We ran r2SCAN on La8RhIr5 in I-4 and found that its bulk modulus B is 70 GPa.
We ran r2SCAN on Mo5B6 in Cmmm and found that its bulk modulus B is 324 GPa.
We ran r2SCAN on Ni3Zn2Sn2 in R3m and found that its bulk modulus B is 131 GPa.
We ran r2SCAN on Sc4PtAg in F-43m and found that its bulk modulus B is 85 GPa.
When Ba2Rh2GeSi in P4mm is calculated with r²SCAN+rVV10, the bulk modulus B is 34 GPa.
We ran r2SCAN on Ni9Se8 in Fm-3m and found that its bulk modulus B is 90 GPa.
When Co2Pt in Cmcm is calculated with r2SCAN, the bulk modulus B is 231 GPa.
When LaIr2Zn2 in P4/mmm is calculated with r2SCAN, the bulk modulus B is 130 GPa.
We ran r2SCAN on ZrTiSnC in P-3m1 and found that its bulk modulus B is 139 GPa.
We ran r2SCAN on Na3Ba2B6O12F in P63/m and found that its bulk modulus B is 56 GPa.
When Pt4GaSi3 in Pm is calculated with r2SCAN, the bulk modulus B is 184 GPa.
We ran r²SCAN+rVV10 on Tl3Sr2UTe6 in C2/m and found that its bulk modulus B is 29 GPa.
We ran r²SCAN+rVV10 on ordered Sc2Te2.5S0.5 in C2/m and found that its bulk modulus B is 43 GPa.
When LaIrPtGa5 in Imm2 is calculated with r2SCAN, the bulk modulus B is 103 GPa.
We ran r2SCAN on Sr2Pd4GaSi3 in P-4m2 and found that its bulk modulus B is 102 GPa.
When Fr2NaRhF6 in Fm-3m is calculated with r2SCAN, the bulk modulus B is 41 GPa.
We ran r²SCAN+rVV10 on PuBr3-type dysprosium chloride and found that its bulk modulus B is 32 GPa.
We ran r²SCAN+rVV10 on Cu2CdSnTe2Se2 in Fmm2 and found that its bulk modulus B is 57 GPa.
When Nb5Mo4Ru in P4/mmm is calculated with r2SCAN, the bulk modulus B is 230 GPa.
When Ta6VW in I4/mmm is calculated with r2SCAN, the bulk modulus B is 204 GPa.
When Ni9Ge2Si in P4/mmm is calculated with r2SCAN, the bulk modulus B is 223 GPa.
We ran r²SCAN+U on BaFe(PO4)2 in C2/m and found that its bulk modulus B is 59 GPa.
We ran r2SCAN on Ba4Pt2Ga3 in C2/m and found that its bulk modulus B is 34 GPa.
When C13H15ClN2O in P21 is calculated with r²SCAN+rVV10, the bulk modulus B is 14 GPa.
When Ni2Pt3O8 in C2/m is calculated with r²SCAN+U, the bulk modulus B is 149 GPa.
We ran r2SCAN on Y2Ru2Sn in C2/c and found that its bulk modulus B is 107 GPa.
We ran r2SCAN on Cr2Pt8P in P4/mmm and found that its bulk modulus B is 234 GPa.
We ran r2SCAN on PdAsSe in P213 and found that its bulk modulus B is 104 GPa.
When PrSn3 in Pm-3m is calculated with r2SCAN, the bulk modulus B is 60 GPa.
We ran r2SCAN on ScZrIn6 in P4/mmm and found that its bulk modulus B is 73 GPa.
We ran r2SCAN on Sc4As2PS in P2/m and found that its bulk modulus B is 98 GPa.
We ran r2SCAN on TaCr2B6 in P6/mmm and found that its bulk modulus B is 251 GPa.